| Compound | Symmetry | System | measured | Method | Result |
|---|---|---|---|---|---|
| orthorhombic GeS | Pnma, no. 62 | - | formation enthalpy = -69 kJ/mol, or -0.358 eV/atom (orthorhombic) | rev-vdW-DF2 | formation energy -0.31 eV/atom |
| LiRh4In5 | C2/m, no. 12 | (110) slab | - | r2SCAN+rVV10 | surface energy 1.37 J/m2 |